First-principles data

crystal; case; method; remark; ΔE_TS (vs. separated reactants) [eV]; activation energy from the adsorbed state [eV]; shift of the transition-state energy by the inhibitor, inhibited less uninhibited surface, each at its best site [eV]; energy change of reaction from isolated reactants to adsorbed products [eV]; reaction energy to the fully separated products, referenced to the separated reactants [eV]
amorphous HfO₂ film surface with an areal OH density of 6.7/nm²; "reaction O-H* + ZnEt2 → O-ZnEt* + C2H6 (ZnEt2 = diethylzinc) at a full inhibitor layer of (dimethylamino)trimethylsilane (bound by SiMe3(NMe2) + H* → SiC3H9* + C2H7N; 2.5 per nm²), less one molecule per cell,, 1.19 nm² surface unit cell"; optB88-vdW//r2SCAN+rVV10; "not checked against measurements; one patch of a glass that a learned potential made"; -0.66; 0.31; -0.36; -2.23; -1.78